{"formula": "beta-Ga2O3", "sg": "C2/m", "case": "Sr incorporated on the Ga sublattice (Sr_Ga), on the Ga site with 6 O neighbours at a mean 2.00 Å, net spin 1 μB at charge 0 and 0 μB at charge -1", "xc": "HISS", "remark": "the same atoms are lower as another defect; such values missed their lab check", "vertical emission energy if radiative (electron capture at charge 0) [eV]": 2.48, "vertical photoionization energy (electron release from charge -1) [eV]": 5.20}
{"formula": "rutile TiO2", "sg": "P42/mnm", "case": "Au incorporated on the Ti sublattice (Au_Ti), net spin 0 μB at charge -1 and 1 μB at charge -2", "xc": "HSE06", "remark": "depends on the cell's size; the host also self-traps holes; a lower state was found; such energies were too low in their lab check", "vertical emission energy if radiative (hole capture at charge -2) [eV]": 1.21, "vertical photoionization energy (hole release from charge -1) [eV]": 3.31}
{"formula": "diamond (C)", "case": "Be-vacancy complex (Be_C–V_C), net spin 2 μB at charge -2 and 1 μB at charge -3", "xc": "HSE06", "remark": "an unsure charge correction; such energies were too low in their lab check", "vertical emission energy if radiative (electron capture at charge -2) [eV]": 0.23, "vertical photoionization energy (electron release from charge -3) [eV]": 0.52, "vertical emission energy if radiative (hole capture at charge -3) [eV]": 4.77, "vertical photoionization energy (hole release from charge -2) [eV]": 5.06}
{"formula": "ZnGaInO4", "sg": "P2/m", "case": "Sn incorporated on the In sublattice neighboring W incorporated on the In sublattice (Sn_In–W_In), with its cations ordered, on the In site with 6 O neighbours at a mean 2.19 Å and the In site with 6 O neighbours at a mean 2.19 Å, net spin 1 μB at charge +3 and 2 μB at charge +2, in a metastable form at charge +3", "xc": "HISS", "remark": "the pair isn't bound at some charges; such values missed their lab check", "vertical emission energy if radiative (electron capture at charge +3) [eV]": 0.24, "vertical photoionization energy (electron release from charge +2) [eV]": 2.52, "vertical emission energy if radiative (hole capture at charge +2) [eV]": 1.53, "vertical photoionization energy (hole release from charge +3) [eV]": 3.80}
{"formula": "alpha-Al2O3", "sg": "R-3c", "case": "Si incorporated on the Al sublattice (Si_Al), net spin 1 μB at charge 0 and 0 μB at charge -1, in a metastable form at charge 0", "xc": "HISS", "remark": "it has rearranged away from the named sites; one charge is never the lowest (negative U); such values missed their lab check", "vertical emission energy if radiative (electron capture at charge 0) [eV]": 0.71, "vertical photoionization energy (electron release from charge -1) [eV]": 5.08, "vertical emission energy if radiative (hole capture at charge -1) [eV]": 4.37, "vertical photoionization energy (hole release from charge 0) [eV]": 8.73}
{"formula": "4H-SiC", "case": "C self-interstitial neighboring a C self-interstitial (C_i–C_i), net spin 1 μB at charge +1 and 0 μB at charge 0", "xc": "r2SCAN", "remark": "such energies were too low in their lab check", "vertical emission energy if radiative (electron capture at charge +1) [eV]": 1.65, "vertical photoionization energy (electron release from charge 0) [eV]": 2.47, "vertical emission energy if radiative (hole capture at charge 0) [eV]": 0.13, "vertical photoionization energy (hole release from charge +1) [eV]": 0.96}
{"formula": "hexagonal La2O3", "case": "N incorporated on the O sublattice (N_O), net spin 2 μB at charge +3 and 1 μB at charge +2", "xc": "DD-r2SCAN", "remark": "one charge is never the lowest (negative U); such values missed their lab check", "vertical emission energy if radiative (electron capture at charge +3) [eV]": 2.65, "vertical photoionization energy (electron release from charge +2) [eV]": 5.38}
{"formula": "monoclinic ZrO2", "case": "interstitial N atom (N_i), net spin 1 μB at charge +4 and 0 μB at charge +3, in a metastable form at charge +3", "xc": "HISS", "remark": "one charge is never the lowest (negative U); such values missed their lab check", "vertical emission energy if radiative (electron capture at charge +4) [eV]": 2.83}
{"formula": "c-Si", "case": "B substitutional neighboring a Pt substitutional (B_Si–Pt_Si), net spin 1 μB at charge 0 and 0 μB at charge -1", "xc": "r2SCAN", "remark": "such energies were too low in their lab check", "vertical emission energy if radiative (electron capture at charge 0) [eV]": 0.14, "vertical photoionization energy (electron release from charge -1) [eV]": 0.30, "vertical emission energy if radiative (hole capture at charge -1) [eV]": 0.47, "vertical photoionization energy (hole release from charge 0) [eV]": 0.63}
{"formula": "c-In2O3", "case": "C incorporated on the O sublattice (C_O), net spin 1 μB at charge +3 and 0 μB at charge +2", "xc": "HISS", "remark": "it has rearranged away from the named sites; a lower state was found; one charge is never the lowest (negative U); such values missed their lab check", "vertical emission energy if radiative (electron capture at charge +3) [eV]": 0.35, "vertical photoionization energy (electron release from charge +2) [eV]": 2.59}
{"formula": "zinc-blende GaP", "sg": "F-43m", "case": "As on Ga's site, net spin 1 μB at charge +1 and 0 μB at charge 0", "xc": "DD-r2SCAN", "remark": "such values missed their lab check", "vertical emission energy if radiative (electron capture at charge +1) [eV]": 0.99, "vertical photoionization energy (electron release from charge 0) [eV]": 1.35, "vertical emission energy if radiative (hole capture at charge 0) [eV]": 1.01, "vertical photoionization energy (hole release from charge +1) [eV]": 1.36}
{"formula": "HfZrO4", "sg": "Pc", "case": "Sb on Hf's site, net spin 1 μB at charge -2 and 0 μB at charge -3, in a metastable form at charge -3", "xc": "HISS", "remark": "one charge is never the lowest (negative U); the same atoms are lower as another defect; the host also self-traps holes; such values missed their lab check", "vertical emission energy if radiative (hole capture at charge -3) [eV]": 4.34}
{"formula": "alpha-quartz SiO2", "sg": "P3221", "case": "interstitial F, net spin 0 μB at charge +1 and 1 μB at charge 0, in a metastable form at charge 0", "xc": "HSE06", "remark": "the same atoms are lower as another defect; a lower electronic state was found; such energies were too low in their lab check", "vertical emission energy if radiative (electron capture at charge +1) [eV]": 2.01, "vertical photoionization energy (hole release from charge +1) [eV]": 5.81}
{"formula": "m-HfO2", "case": "Ba incorporated on the Hf sublattice neighboring Ta incorporated on the Hf sublattice (Ba_Hf–Ta_Hf), net spin 1 μB at charge +2 and 0 μB at charge +1", "xc": "HSE06", "remark": "such energies were too low in their lab check", "vertical emission energy if radiative (electron capture at charge +2) [eV]": 3.66}
{"formula": "wurtzite GaN", "sg": "P63mc", "case": "F incorporated on the N sublattice neighboring S incorporated on the N sublattice (F_N–S_N), net spin 1 μB at charge +2 and 0 μB at charge +1", "xc": "HISS", "remark": "one charge is never the lowest (negative U); the pair isn't bound at some charges; such values missed their lab check", "vertical emission energy if radiative (electron capture at charge +2) [eV]": 0.83, "vertical photoionization energy (electron release from charge +1) [eV]": 3.24, "vertical emission energy if radiative (hole capture at charge +1) [eV]": 0.82, "vertical photoionization energy (hole release from charge +2) [eV]": 3.23}
{"formula": "β-Si3N4", "sg": "P63/m", "case": "O on N's site next to a vacancy of N, on the N site with 3 Si neighbours at a mean 1.73 Å and the N site with 3 Si neighbours at a mean 1.74 Å, net spin 0 μB at charge 0 and 1 μB at charge -1, in a metastable form at charge -1", "xc": "r2SCAN", "remark": "such energies were too low in their lab check", "vertical emission energy if radiative (electron capture at charge 0) [eV]": 0.27, "vertical photoionization energy (electron release from charge -1) [eV]": 2.13, "vertical emission energy if radiative (hole capture at charge -1) [eV]": 2.86, "vertical photoionization energy (hole release from charge 0) [eV]": 4.71}
{"formula": "cubic yttrium sesquioxide", "case": "Y-site Mn, 6-coordinate Y site, mean Y–O bond length 2.28 Å, spin-only moments 4 μB (charge 0) and 5 μB (charge -1)", "xc": "HISS", "remark": "the host also self-traps holes; such values missed their lab check", "vertical emission energy if radiative (hole capture at charge -1) [eV]": 1.23, "vertical photoionization energy (hole release from charge 0) [eV]": 5.07}